{"compound": "AlGaPSb", "space_group": "#25", "system": "-2% biaxial strain in the (010) plane", "method": "PBE0", "computed band-gap energy [eV]": 1.69}
{"compound": "orthorhombic BaH2", "method": "DFT-r2SCAN", "computed band-gap energy [eV]": 3.28}
{"compound": "TiNbAl6", "space_group": "Cmmm", "system": "-0.5% uniaxial strain along [100]", "method": "optB88-vdW", "computed band-gap energy [eV]": 0.00}
{"compound": "SnSiO4", "space_group": "P-421m", "method": "DFT-PBE", "computed band-gap energy [eV]": 1.73}
{"compound": "NiCoFe2", "space_group": "#123", "system": "+1% biaxial strain in the (001) plane, other dimensions held", "method": "DFT-PBE", "computed band-gap energy [eV]": 0.00}
{"compound": "SiGe", "space_group": "#156", "system": "+1.2% biaxial strain in the (0001) plane", "method": "GFN1-xTB (tight binding)", "computed band-gap energy [eV]": 0.26, "experiment": "Si0.5Ge0.5 (alloy, amorphous): optical gap = 1.43 eV (film, hydrogenated a-Si,Ge:H, about 50 at.% Ge, magnetron sputtered, Tauc plot)"}
{"compound": "SnSi4", "space_group": "#8", "system": "+1% biaxial strain in the (010) plane", "method": "DFT-PBEsol", "computed band-gap energy [eV]": 0.15}
{"compound": "Co8SiGe3", "space_group": "#187", "system": "at 7.5 GPa", "method": "DFT (LDA)", "computed band-gap energy [eV]": 0.00}
{"compound": "GeSiO4", "space_group": "#113", "system": "+1.5% uniaxial strain along [001]", "method": "GW (G₀W₀@PBE)", "computed band-gap energy [eV]": 5.28}
{"compound": "In2Ge2O5", "space_group": "#164", "method": "r2SCAN+rVV10", "computed band-gap energy [eV]": 0.49}
{"compound": "Co4ScSi", "space_group": "#187", "system": "on the lattice of YCo4Si", "method": "DFT-PBE", "computed band-gap energy [eV]": 0.00}
{"compound": "Al3PAs2", "space_group": "#36", "system": "+3% uniaxial strain along [010], other dimensions held", "method": "RPBE", "computed band-gap energy [eV]": 1.68}